Calculations on cubic Ba$_{2}$ScHfSe$_{6}$ (No. 225) with r2SCAN+rVV10 yield a Ba 5p electron count per atom (filled states) of 6.0, a normalized first moment of the occupied Ba 5p projected density of states about E$_{F}$ of -13.16 eV, a Sc 3d electron count per atom (filled states) of 1.8, a Hf 5d electron count per atom (filled states) of 2.8, a Se 4p electron count per atom (filled states) of 4.9 and a normalized first moment of the occupied Se 4p projected density of states about E$_{F}$ of -2.11 eV.
With r2SCAN+SOC, we obtain for trigonal CsUTaS$_{6}$ (No. 149) a valence-band spin-splitting energy of 55 meV, a linear spin-splitting coefficient for holes of 0.35 eV Å, a conduction-band spin splitting of 14 meV and a conduction-band spin-splitting constant α of 0.06 eV Å.